DFT results

| crystal | case | functional | remark | result |
|---|---|---|---|---|
| a 5-atom Ti cluster on bare Si(100), with buckled dimers (p(2×2)) | lowest form found, unreacted with the surface | r²SCAN+rVV10 | this method missed its lab check; an atom lies within the surface; the intact adatom is only metastable; a larger cell may hold a lower, longer shape; rests on an intact structure that is metastable against reacting with the surface; the flat form isn't level | E_b/n relative to isolated adatoms (positive = attractive) -0.15 eV |
| Zn_6 on single-layer MoS₂ | most stable configuration found, no reaction with the surface | rev-vdW-DF2 | the same calculation in r2SCAN+rVV10 missed its lab check; a larger cell may hold a lower, longer shape | E_b/n relative to isolated adatoms (positive = attractive) 0.23 eV; reaction energy for cluster(N) → cluster(N−1) + isolated adatom, all adsorbed 0.46 eV; formation energy per atom relative to the bulk metal 0.72 eV; mean adsorption energy per atom relative to free atoms (positive = exothermic) 0.38 eV; dissociation energy into adsorbed 4-atom and 2-atom clusters 0.64 eV; dissociation energy into adsorbed 3-atom and 3-atom clusters 0.52 eV |
| 6-atom tantalum nucleus on the clean GaN(101̄0) surface | most stable configuration found, no reaction with the surface | PBEsol | the same calculation in r2SCAN+rVV10 missed its lab check; the intact adatom is only metastable; a larger cell may hold a lower, longer shape; rests on an intact structure that is metastable against reacting with the surface; the flat form isn't level | E_b/n relative to isolated adatoms (positive = attractive) 0.56 eV; reaction energy for cluster(N) → cluster(N−1) + isolated adatom, all adsorbed 0.84 eV |
| a 2-atom Ti cluster on monolayer WS2 | lowest form found, unreacted with the surface | HSE06+D3(BJ)//r²SCAN+rVV10 | the same calculation in r2SCAN+rVV10 missed its lab check; the intact adatom is only metastable; rests on an intact structure that is metastable against reacting with the surface | E_b/n relative to isolated adatoms (positive = attractive) 0.54 eV; reaction energy for cluster(N) → cluster(N−1) + isolated adatom, all adsorbed 1.07 eV |
| supported W_4 cluster on bare β-phase Si₃N₄(0001) | most stable configuration found, no reaction with the surface | PBEsol | the same calculation in r2SCAN+rVV10 missed its lab check; the intact adatom is only metastable; the surface is metastable, as it has a lower form | E_b/n relative to isolated adatoms (positive = attractive) 0.05 eV; reaction energy for cluster(N) → cluster(N−1) + isolated adatom, all adsorbed -0.37 eV |
| 4-atom tin nucleus on the clean TaC(100) surface | most stable configuration found, no reaction with the surface | PBEsol | the same calculation in r2SCAN+rVV10 missed its lab check | E_b/n relative to isolated adatoms (positive = attractive) 0.07 eV; reaction energy for cluster(N) → cluster(N−1) + isolated adatom, all adsorbed 0.06 eV; dissociation energy into adsorbed 2-atom and 2-atom clusters -0.03 eV |
| Sb_3/NH-TiN(111) (full NH layer on the next N sites) | most stable configuration found, no reaction with the surface | PBEsol | the same calculation in r2SCAN+rVV10 missed its lab check; the intact adatom is only metastable; an idealized termination | E_b/n relative to isolated adatoms (positive = attractive) 1.16 eV; reaction energy for cluster(N) → cluster(N−1) + isolated adatom, all adsorbed 1.91 eV |
| 3-atom Bi cluster on the Ir(111) surface | most stable configuration found, no reaction with the surface | RPBE | the same calculation in r2SCAN+rVV10 missed its lab check | E_b/n relative to isolated adatoms (positive = attractive) -0.11 eV; reaction energy for cluster(N) → cluster(N−1) + isolated adatom, all adsorbed -0.23 eV; mean adsorption energy per atom relative to free atoms (positive = exothermic) 3.53 eV |
| a 6-atom Re cluster on bare TiC(100) | lowest form found, unreacted with the surface | RPBE | the same calculation in r2SCAN+rVV10 missed its lab check | E_b/n relative to isolated adatoms (positive = attractive) 1.49 eV; reaction energy for cluster(N) → cluster(N−1) + isolated adatom, all adsorbed 2.45 eV; formation energy per atom relative to the bulk metal 1.57 eV; mean adsorption energy per atom relative to free atoms (positive = exothermic) 5.48 eV; dissociation energy into adsorbed 4-atom and 2-atom clusters 2.65 eV; dissociation energy into adsorbed 3-atom and 3-atom clusters 4.58 eV |
| m-HfO₂(1̄11)-supported Mg_3 cluster (bare support) | most stable configuration found, no reaction with the surface | r²SCAN+rVV10 | this method missed its lab check; rests on an intact structure that is metastable against reacting with the surface | E_b/n relative to isolated adatoms (positive = attractive) 0.27 eV; reaction energy for cluster(N) → cluster(N−1) + isolated adatom, all adsorbed 0.66 eV |
| a 5-atom Ta cluster on bare RuAl(110) | lowest form found, unreacted with the surface | PBEsol | the same calculation in r2SCAN+rVV10 missed its lab check | E_b/n relative to isolated adatoms (positive = attractive) -0.04 eV; reaction energy for cluster(N) → cluster(N−1) + isolated adatom, all adsorbed 0.25 eV; formation energy per atom relative to the bulk metal 0.71 eV; mean adsorption energy per atom relative to free atoms (positive = exothermic) 8.22 eV; dissociation energy into adsorbed 3-atom and 2-atom clusters 0.85 eV |
| a 3-atom Rh cluster on monolayer 1T-PtSe2 | lowest form found, unreacted with the surface | r²SCAN+rVV10 | this method missed its lab check; rests on an intact structure that is metastable against reacting with the surface; the flat form isn't level | E_b/n relative to isolated adatoms (positive = attractive) 0.39 eV |
| 4-atom Re cluster on bare W-terminated WC(0001) | most stable configuration found, no reaction with the surface | RPBE | the same calculation in r2SCAN+rVV10 missed its lab check | E_b/n relative to isolated adatoms (positive = attractive) 0.28 eV; reaction energy for cluster(N) → cluster(N−1) + isolated adatom, all adsorbed 0.85 eV; formation energy per atom relative to the bulk metal 1.15 eV; mean adsorption energy per atom relative to free atoms (positive = exothermic) 5.90 eV; dissociation energy into adsorbed 2-atom and 2-atom clusters 1.42 eV |
| a 5-atom Re cluster on monolayer 1T-HfS2 | lowest form found, unreacted with the surface | PBEsol | the same calculation in r2SCAN+rVV10 missed its lab check; a much lower form may have been missed; a larger cell may hold a lower, longer shape; rests on an intact structure that is metastable against reacting with the surface; the flat form isn't level | E_b/n relative to isolated adatoms (positive = attractive) 0.66 eV; reaction energy for cluster(N) → cluster(N−1) + isolated adatom, all adsorbed 0.82 eV; formation energy per atom relative to the bulk metal 2.96 eV; mean adsorption energy per atom relative to free atoms (positive = exothermic) 5.82 eV |
| 3-atom molybdenum nucleus on the clean IrO₂(110) surface | most stable configuration found, no reaction with the surface | PBEsol | the same calculation in r2SCAN+rVV10 missed its lab check; may include a change of the surface itself; rests on an intact structure that is metastable against reacting with the surface; the thin slab distorts | E_b/n relative to isolated adatoms (positive = attractive) 0.54 eV; reaction energy for cluster(N) → cluster(N−1) + isolated adatom, all adsorbed 0.35 eV; formation energy per atom relative to the bulk metal 0.93 eV; mean adsorption energy per atom relative to free atoms (positive = exothermic) 6.19 eV |
| a 4-atom Ni cluster on bare CoSi2(111), ending in a Si-Co-Si trilayer | lowest form found, unreacted with the surface | RPBE | the same calculation in r2SCAN+rVV10 missed its lab check; the flat form isn't level | E_b/n relative to isolated adatoms (positive = attractive) -0.44 eV; reaction energy for cluster(N) → cluster(N−1) + isolated adatom, all adsorbed -0.18 eV; formation energy per atom relative to the bulk metal -0.45 eV; mean adsorption energy per atom relative to free atoms (positive = exothermic) 4.58 eV; dissociation energy into adsorbed 2-atom and 2-atom clusters 1.27 eV |
| Co_6 supported on α-cristobalite SiO₂(101) at a surface NH₂ coverage of 4.9 nm⁻² | most stable configuration found, no reaction with the surface | PBEsol | the same calculation in r2SCAN+rVV10 missed its lab check; may include a change of the surface itself; the surface is metastable, as it has a lower form | E_b/n relative to isolated adatoms (positive = attractive) 1.26 eV; reaction energy for cluster(N) → cluster(N−1) + isolated adatom, all adsorbed 2.67 eV; formation energy per atom relative to the bulk metal 2.25 eV; mean adsorption energy per atom relative to free atoms (positive = exothermic) 3.57 eV; dissociation energy into adsorbed 3-atom and 3-atom clusters 4.30 eV |